monoclinic Cu₂(PO₄)F [C2/c], T/K = 300 by r²SCAN => median speed (heat carriers) 1.9 km/s
tetragonal manganese platinum tin oxide (MnPtSnO₆) [P4₂nm], T/K = 300 by r2SCAN+U => median speed (heat carriers) 3.5 km/s
cubic Co₄B₆O₁₃ [I4̄3m], T/K = 300 by r2SCAN+U => median speed (heat carriers) 4.4 km/s
monoclinic CsCrP₂S₇ [C2], T/K = 600 by r²SCAN => median speed (heat carriers) 1.4 km/s